First-principles data

Task: estimate the HISS result for an O vacancy with added SH near the interface of amorphous Al2O3 on amorphous InGaZnO4 (0.2 Å deep in a-InGaZnO4, measured from interface 1) (remark: one site in one model; a metastable level in HSE06; the passivant doesn't stay bonded at the defect; an unsure charge correction; its depth differs with its charge; the same calculation in HSE06 missed its lab check).
Answer: (+4/+3) charge transition level above the a-InGaZnO4 VBM 1.82 eV

Q: What does HISS give for oxygen-vacancy–sulfur complex near the interface of an amorphous SiO2 film on amorphous InGaZnO4 (1.3 Å deep in a-InGaZnO4, measured from interface 1) (remark: one site in one model; a metastable level in HSE06; the glass itself may hold the carrier; includes a wider rearrangement of the stack; an unsure charge correction; the same calculation in HSE06 missed its lab check)?
A: The (+4/+3) charge transition level above the a-InGaZnO4 VBM is 2.96 eV.

Q: What does TASK give for carbon on the oxygen site with added fluorine near the interface of a-HfO2 on a-InGaZnO4 (0.9 Å deep in a-InGaZnO4, measured from interface 1) (remark: one site in one model; one charge is only metastable; the glass itself may hold the carrier; includes a wider rearrangement of the stack; the same calculation in HSE06 missed its lab check)?
A: The (+2/+1) charge transition level above the a-InGaZnO4 VBM is 2.70 eV, the (+1/0) charge transition level above the a-InGaZnO4 VBM is 3.06 eV, the (+1/-1) charge transition level above the a-InGaZnO4 VBM is 2.84 eV and the (0/-1) charge transition level above the a-InGaZnO4 VBM is 2.62 eV.